crystal, space group, case, method, formation energy per atom [eV/atom]
SrP2, P21/c, -, HSE06, -0.89
Pr2Ni10H, Cmm2, no spin, r2SCAN, -0.19
Gd-211, Pnma, -, r2SCAN, -2.91
Cr8 F48 Mo7 Ti1, R3̄, -, r2SCAN+U, -2.98
N3 P1 Si1, P2₁, -, HSE06, -0.73
Lu8 O32 Pr1 Y7, Cm, -, r2SCAN, -3.19
Ge1 K1 P1, P6₃mc, -, r2SCAN+rVV10, -0.39
In2 P1 Sb1, P4̄m2, -, HSE06+D3, -0.16